## dissociative attachment process e + SiCl2(NH2) → Cl⁻ + SiCl(NH2) in the gas phase
r2SCAN-D4//ωB97X-D3(BJ) results
remark: not checked against measurements
reaction threshold energy from thermochemistry at 0 K: -0.57 eV

## Al(CH3)3* + ScBr3* → Al(CH3)3Br* + ScBr2* step on the (111) surface of Al3Sc with mixed Al/Sc termination
optB88-vdW//rev-vdW-DF2 results
remark: this method puts whole depositions too far uphill; an adsorbate has partly split
reaction energy with each species adsorbed separately: 1.05 eV

## isolated system of one neutral copper atom and one neutral zirconium atom, lowest-energy electronic solution found, classical scattering integral over the repulsive part of the pair potential, Zr impact on Cu at rest, energy as E_lab
scalar-relativistic r2SCAN results
remark: not checked against measurements
cross-section for nuclear stopping at an energy of 244 eV: 451 eV Å²
cross-section for nuclear stopping at an energy of 731 eV: 856 eV Å²
cross-section for nuclear stopping at an energy of 2436 eV: 1620 eV Å²
cross-section for nuclear stopping at an energy of 7307 eV: 2600 eV Å²

## Be_i in amorphous SiO2, charge state +1, E_F at midgap, averaged over the lowest-energy site of each cell
PBEsol on r2SCAN geometries results
remark: not checked against measurements; a learned potential made the glass; charge or spin leaves the guest in some cells
solution energy with bulk beryllium as the reference state: 1.42 eV
solution energy relative to an isolated Be atom: -2.56 eV

## ZB InP, Er on In's site, neutral, 1e20 defects/cm³, 300 K, relaxation-time approximation
r2SCAN + T-matrix and Boltzmann transport results
remark: this method missed its lab check
50% accumulation frequency of the lattice thermal conductivity: 1.2 THz
phonon mean free path ℓ at which the normalised accumulated κ is 50%: 200 nm

## reaction Ti(N(CH3)2)2Cl* + AlH(CH3)2Cl* → Ti(N(CH3)2)2(CH3)Cl* + AlH(CH3)Cl* on Al-terminated Al3Ti(110)
harmonic transition-state theory on r2SCAN+rVV10//rev-vdW-DF2 results
remark: the same calculation in rev-vdW-DF2 missed its lab check on barriers
log10 of the forward rate constant in s⁻¹ at 200 °C, per site at unit coverages: 2.6
log10 of the forward rate constant in s⁻¹ at 300 °C, per site at unit coverages: 4.1
log10 of the forward rate constant in s⁻¹ at 400 °C, per site at unit coverages: 5.2
log₁₀(k_−1/s⁻¹), reverse step, per site with θ = 1 for each reacting adsorbate, T = 300 °C: 6.3

## monoclinic (P21/c) ZrO2 with Y on 6.25% of the cation sites and compensating vacancies on 1.56% of the O sites, clamped to the polar phase's (001) plane at +2% biaxial strain, in its own lowest orientation, one quasi-random Zr30Y2O63 cell
HSE06 on r2SCAN+rVV10 geometries results
remark: not checked against measurements
calculated bandgap energy (counting any defect levels): 5.10 eV

## hydroxylated (-111) face of monoclinic-phase HfO2 bearing 2.3 terminal and 2.3 bridging OH groups per square nanometer, Hf atom (in C2H7HfO3; bonded to 3 O, and to 2 O of the surface) of the adsorbed product of the step O-Hf(OMe)3* + H2O → O-Hf(OH)(OMe)2* + MeOH (earlier: Hf(OMe)4 monomer binds at O-H and loses OMe as MeOH), at a coverage of 0.76/nm²
PBEsol ΔSCF on r2SCAN+rVV10 geometries results
remark: its lab check passed, but had no case like this; the product may have lower forms; less sure for a transition metal in a compound
Hf 4f7/2 chemical shift referenced to the substrate's own Hf 4f7/2 line: 0.17 eV

## am-InGaZnO4, O atom (bonded to 2 In and 1 Ga; 3.96 Å from the defect) at an O vacancy holding one H (charge -1; as H on metal; the missing O was bonded to 2 Ga and 1 Zn; nearest metals Ga at 1.9 Å, Zn at 2.1 Å, Ga at 2.7 Å, Ga at 3.1 Å and Zn at 3.4 Å)
LAK on r2SCAN geometries results
remark: such values missed their lab check; a learned potential made the glass; it may ionize in a larger cell; metals trap two of the electrons, and in HSE06 such forms are almost never as stable as charge +1
NQCC C_Q for ¹⁷O: 3.69 MHz

## Si(100)-(2×1) with one Cl on each dimer atom and adsorbed ClF3, non-dissociative adsorption, θ = 0.85 nm⁻²
ωB97M-V//r2SCAN+rVV10 results
remark: not checked against measurements; at best metastable, as a reacted form is lower in r2SCAN+rVV10
adsorption energy (negative if bound): -0.22 eV

## O-deficient, La-doped monoclinic ZrO2 (P21/c), 12.5% of cation sites holding La and 3.12% of O sites empty for charge neutrality, 0 GPa, Zr28La4O62 quasirandom supercell, single configuration
r2SCAN+rVV10 results
volumetric mass density: 5.849 g/cm³
effective infrared-active mode frequency: 321 cm⁻¹

## amorphous In-Ga-Zn oxide (In:Ga:Zn = 1:3:2), O atom (bonded to 2 Ga and 1 Zn at 1.79 to 2.05 Å), defect-free, quenched sample 1
LAK on r2SCAN geometries results
remark: such values missed their lab check; a learned potential made the glass; the sign means little, as η is near 1
NQCC C_Q for ¹⁷O: -5.03 MHz

## bixbyite indium oxide (space group Ia-3), Sc at the In position (Sc_In), charge +1, spin 1/2, on the In site with 6 O at a mean 2.19 Å, about C1 symmetry, nucleus: O with 1 Sc at 2.19 Å and 3 In at 2.21 to 2.52 Å, with the most spin
HSE results
oxygen-17 hyperfine interaction tensor eigenvalue closest to zero: 69.1 MHz
intermediate-magnitude principal value of the ¹⁷O hyperfine tensor: 70.2 MHz
¹⁷O A-tensor eigenvalue of largest magnitude: -262 MHz
core-polarization contribution to the ¹⁷O isotropic hyperfine coupling constant: 96.0 MHz

## Ni2Ga3 (space group P-3m1), at the r2SCAN equilibrium geometry
LAK results
ballistic conductance per unit area across the (0001) plane: 0.436 ×10¹⁵ S/m²
ballistic conductance per unit area across the (10-10) plane: 0.582 ×10¹⁵ S/m²
ballistic conductance per unit area across the (11-20) plane: 0.573 ×10¹⁵ S/m²
ballistic conductance per unit area across the (10-11) plane: 0.547 ×10¹⁵ S/m²

## scission of CH3CHCH2* into CH3CCH2* and H* on γ-TiAl(110) terminated by Al
RPBE//rev-vdW-DF2 results
activation barrier relative to the adsorbed reactant: 1.09 eV
apparent activation energy relative to the gas-phase reactant: 1.17 eV

## O-deficient, Mg-doped monoclinic Hf0.5Zr0.5O2 (P21/c), 3.12% of cation sites holding Mg and 1.56% of O sites empty for charge neutrality, in-plane lattice fixed to the polar phase's (001) plane at -2% biaxial strain, most stable orientation of this phase, one Zr16Hf15MgO63 special quasirandom structure
r2SCAN+rVV10 results
remark: not checked against measurements
calculated bandgap energy (counting any defect levels): 4.31 eV

## amorphous mixed oxide of indium, gallium and zinc in the atomic proportions 3:1:1, O atom (bonded to 3 In and 1 Ga; 2.86 Å from the defect) at an O vacancy holding one H (charge +1; as H on metal; the missing O was bonded to 3 In; nearest metals In at 2.1 Å, In at 2.1 Å, In at 2.1 Å, Ga at 3.5 Å and In at 3.8 Å)
r²SCAN results
remark: not checked against measurements; a learned potential made the glass; without the cell's charged background, about 0.2 eV higher per unit of positive charge; with the core hole its sign may differ
initial-state O 1s core-level binding energy shift relative to the O average in the defect-free film: 0.55 eV
defect-induced initial-state shift in the O 1s binding energy of the same atom: 0.14 eV

## AlN(10-10), with one NH2 on each top Al and one H on each top N, after adsorbing 4.3 HCl per nm², periodic surface cell, 0.93 nm² in area
r2SCAN+rVV10 results
vacuum level shift relative to the unmodified surface, referenced to the electrostatic potential deep in the slab: 3.00 eV

## second intermediate in the aqueous cleavage of the Si-O bond of Si(NH2)(OH)2-OSiH3 (a cluster model of silicon oxynitride) by HF2⁻, 3 further explicit waters, etchant at 1 mol/L, associative path; at this point: adduct
B3LYP-D4/C-PCM results
distance between the central Si and the leaving O: 1.743 Å

## clean germanium (001) surface with a 2×1 reconstruction, neutral B atom on Ge's site, slab model with a 1.28 nm² lateral cell
r2SCAN+rVV10 results
remark: includes a rearrangement of the surface
average bond distance ⟨r⟩ to the surrounding host atoms for B in the second atomic plane: 2.13 Å

## wurtzite Al0.67Sc0.33N carrying Be on the cation sublattice at 8.33% site occupancy and O on the anion sublattice at 8.33% site occupancy, zero pressure, one Al28Sc16Be4N44O4 SQS, single-domain state
r²SCAN results
remark: not checked against measurements
C11: 279 GPa
C12: 131 GPa
C13: 113 GPa
C33: 199 GPa
C44: 95 GPa

## ruthenium monosilicide (RuSi) (space group Pm-3m), random distribution of silicon vacancies, defect-to-lattice-site ratio 2.8:100, corresponding to 6% of the silicon positions
r2SCAN on PBEsol geometries results
rough proportion of the projected density of states (PDOS) at the Fermi energy due to silicon: 16 %
rough proportion of the projected density of states (PDOS) at the Fermi energy due to ruthenium: 84 %

## amorphous mixed oxide of indium, gallium and zinc in the atomic proportions 1:3:6, Ga atom (with a share of the trapped electrons; neighbours O at 1.80, 1.81 and 1.83 Å; nearest metal Zn at 3.08 Å; 2.48 Å from the defect) at an O vacancy (charge 0; the missing O was bonded to 1 Ga and 3 Zn; nearest metals Zn at 1.4 Å, Zn at 1.6 Å, Zn at 2.0 Å, Ga at 2.5 Å and Zn at 2.9 Å)
LAK on r2SCAN geometries results
remark: such values missed their lab check; a learned potential made the glass
⁷¹Ga quadrupolar coupling constant C_Q: 56.4 MHz
EFG tensor asymmetry: 0.26

## polar orthorhombic (Pca21) Hf0.5Zr0.5O2 with Si on 6.25% of the cation sites, clamped to the polar phase's (001) plane at 0% biaxial strain, in its own lowest orientation, one quasi-random Hf15Zr15Si2O64 cell
r2SCAN+rVV10 results
remark: not checked against measurements; the monoclinic phase is strongly distorted
energy with respect to the monoclinic-phase film: 20.6 meV per formula unit

## indium zinc oxide (amorphous, 1 In per 2 Zn), O atom (bonded to 2 In and 3 Zn; 3.35 Å from the defect) at an O vacancy (charge +2; the missing O was bonded to 3 In and 2 Zn; nearest metals Zn at 2.2 Å, In at 2.4 Å, In at 2.4 Å, Zn at 2.4 Å and In at 2.6 Å)
r²SCAN results
remark: not checked against measurements; a learned potential made the glass; without the cell's charged background, about 0.2 eV higher per unit of positive charge; with the core hole its sign may differ
initial-state O 1s core-level binding energy shift relative to the O average in the defect-free film: 0.18 eV
defect-induced initial-state shift in the O 1s binding energy of the same atom: 0.16 eV

## α-germanium, complex formed by the vacancy and C on a lattice site (v_Ge–C_Ge), μ_tot(q = -1) = 1 μB, μ_tot(q = -2) = 2 μB
HISS results
remark: the spin is unsure; this method missed its lab check
(2-/1-) defect level above the top of the valence band: 0.57 eV
(2-/1-) defect level below the bottom of the conduction band: 0.50 eV

## monoclinic zirconia, complex formed by a missing O atom and a missing O atom (v_O–v_O), charge -1, spin 1/2, on the O site with 4 Zr at a mean 2.21 Å and the O site with 4 Zr at a mean 2.21 Å, about Ci symmetry, nucleus: O with 3 Zr at 2.06 to 2.12 Å, 2.06 Å from the atom with the most spin, mean of 2 alike
DD-PBE0 on HSE06 geometries results
isotropic hyperfine interaction with the oxygen-17 nucleus: 1.89 MHz
¹⁷O anisotropic HFCC A_aniso (A∥ = A_iso + 2A_aniso): -1.41 MHz
site spin magnetisation (Voronoi-cell integration): 0.014 electrons

## one Ar atom on free-standing graphene with a divacancy whose 4 rim atoms are replaced by O
transition-state theory on rev-vdW-DF2 on r2SCAN+rVV10 geometries results
remark: not checked against measurements; rough, by a factor of ten or more; no tunnelling
log₁₀ of the per-pore translocation rate in s⁻¹ from gas at 25 °C and 1 bar: -87.5
log₁₀ of the per-pore translocation rate in s⁻¹ from gas at 400 °C and 1 bar: -35.6

## unimolecular decomposition of ZnCl(OSiH3)(g) to Zn(OSiH3)(g) and Cl(g)
r2SCAN-D4//ωB97X-D3(BJ) results
remark: not checked against measurements
0 K bond dissociation energy: 4.42 eV

## La3Sn4 (space group Cmcm), r2SCAN-relaxed structure, a < b < c
HSE results
resistivity–mean free path product for transport along a, constant-λ approximation: 33.5 ×10⁻¹⁶ Ω m²
ρλ along the b axis at constant λ: 54.9 ×10⁻¹⁶ Ω m²
product of bulk resistivity and electron mean free path for current along c, with constant mean free path: 31.8 ×10⁻¹⁶ Ω m²
resistivity × mean free path (constant MFP, based on direction-averaged conductivity): 37.8 ×10⁻¹⁶ Ω m²

## tantalum nitride (TaN) (space group P-6m2), freestanding 0.72-nm-thick (0001)-oriented thin film, 5 atomic layers, Ta-terminated on both sides, ordered O adlayer of 6.7 atoms/nm² on the top surface, T = 300 K, transport along [1-100]
RPBE on rescaled r2SCAN geometries results
remark: not checked against measurements; a slightly lower magnetic state may exist; for the clean film: functionals differ widely on its moments
fraction of the adsorbate-free film's ballistic conductance along the same lattice direction: 0.896

## silicon carbide (SiC) (space group F-43m), screw-oriented perfect dislocation, Burgers vector 1/2⟨110⟩, line along ⟨110⟩, core structure: glide set, reconstructed with a double period, dipole array with cores 15 Å apart
dielectric-dependent r2SCAN hybrid on r2SCAN geometries results
remark: the same calculation in r2SCAN missed its lab check; the lowest core is split in two, so its energy depends on the cell
E_core − E_core(lowest structure in r2SCAN): 0.059 eV/Å